## OCHC(C)CHO adsorbed on the Ir (100) facet
rev-vdW-DF2 results
net Bader charge of the adsorbate: -0.82 e
ΔΦ upon adsorption (1 adsorbate per 1.19 nm²): -0.92 eV
highest harmonic vibrational frequency of the adsorbate: 3017 cm⁻¹